Calculated properties

When Al at an interstitial site (Al_i) in baddeleyite-type hafnium dioxide (chemical potentials referenced to the elemental phases) is calculated with HSE06 (remark: a lower state may be missing; not checked against measurements), the formation energy with Fermi level in mid gap is -0.37 eV, the most stable charge with Fermi level in mid gap is 3 e, the formation energy with Fermi level at valence band top (charge +3) is -8.90 eV and the formation energy with Fermi level at valence band top (charge +1) is -0.06 eV. When a Zr-on-B substitution (Zr_B) in cubic boron phosphide (chemical potentials referenced to the elemental phases) is calculated with HSE06 (remark: a hybrid suits this metal reservoir poorly; not checked against measurements), the formation energy with Fermi level in mid gap is 4.64 eV, the most stable charge with Fermi level in mid gap is 1 e, the formation energy with Fermi level at valence band top (charge +1) is 3.66 eV and the formation energy with Fermi level at valence band top (charge 0) is 5.31 eV.